Calculated properties

| Crystal | Symmetry | System | Method | Result |
|---|---|---|---|---|
| trigonal Ta₅NbC₃ | No. 156 | Ta-site Mo (MoTa) (site 4 of 5), 1/20 substitution | HSE06 hybrid DFT | substitution energy 1.09 eV |
| titanite-type CaGe₂O₅ | No. 15 | Ge-site As (AsGe) (6-fold site), dopant: As, 25% | r2SCAN meta-GGA | lattice constant a 6.569 Å; lattice constant b 8.900 Å; lattice constant c 6.977 Å; mean distance from the doped site to its 6 nearest neighbours 1.963 Å; change in volume per atom 2.650 % |